Computed values

Ta₂Ti₃NbMo₁₀ in Amm2 by DFT-HSE06 => E_form -0.09 eV per atom
YSbS₃ in P2₁/m by r²SCAN+SOC (remark: doubtful: it includes the strain energy of another functional's geometry) => E_form -1.34 eV per atom
Ag₃TeSeS₂F in Cm by DFT-HSE06 => E_form -0.38 eV per atom
BaPdO₃ in P6₃mc by MACE-MPA-0 (machine-learned potential) => E_form -1.57 eV per atom
Y₂IrSi₂ in P4/mbm by r²SCAN+SOC => E_form -1.02 eV per atom
Ir₂CuAl₄ in R3̄m by DFT-HSE06 (remark: doubtful: it includes the strain energy of another functional's geometry) => E_form -0.82 eV per atom
YTi₂Rh₂ in I4/mmm by r²SCAN+SOC (remark: doubtful: it includes the strain energy of another functional's geometry) => E_form -0.72 eV per atom
Hf₄Se in I4̄2d by optB88-vdW (remark: doubtful: it includes the strain energy of another functional's geometry) => E_form -0.38 eV per atom
LaTlSeTe in R3m by DFT-HSE06 => E_form -1.48 eV per atom
VIr₂ in I4₁/amd by PET-OMat-S (machine-learned potential) => E_form -0.49 eV per atom
AlGeP in P3m1 by PET-OMAD-S+D3(BJ) (machine-learned potential) => E_form -0.29 eV per atom
Cu₂Ta₃NbSb₆ in Fmm2 by DFT-r2SCAN => E_form -0.10 eV per atom
Y₅AgSe₃S in Cm by DFT-PBEsol => E_form -1.60 eV per atom
LiNaPb₂Cl₆ in R3 by DFT-HSE06 => E_form -1.49 eV per atom
Fr₄Mg₂Se₃S in Cm by DFT-r2SCAN => E_form -1.44 eV per atom
Sc₆Rh₅Ge in Immm by DFT-HSE06 (remark: doubtful: it includes the strain energy of another functional's geometry) => E_form -1.13 eV per atom
Rb₂CdZn₂O₄ in C2/m by DFT-PBEsol => E_form -1.30 eV per atom
Sc₃Ir₂NiSn₃ in P6̄2m by vdW-DF-cx (remark: doubtful: it includes the strain energy of another functional's geometry) => E_form -0.81 eV per atom
Cu₃ScIn₂O₆ in C2/m by MACE-MPA-0 (machine-learned potential) => E_form -1.67 eV per atom
Fr₃Y₂LuS₆ in C2/m by DFT-r2SCAN => E_form -2.10 eV per atom
SrAgTaS₄ in P2₁/m by SevenNet-0 (machine-learned potential) (remark: doubtful: it relaxed to a cell whose proportions differ from the given one's by over 8%) => E_form -1.07 eV per atom
K₃Ag₃SbAs in R3m by DFT (LDA) => E_form -0.34 eV per atom
NaN₃ in R3̄m by DFT-PBEsol => E_form -0.15 eV per atom [experimental value: formation enthalpy = 5.19 kcal/mol (298 K)]
CoSb2O6 in P-31m by DFT-PBEsol (remark: not the ground state) => E_form -1.27 eV per atom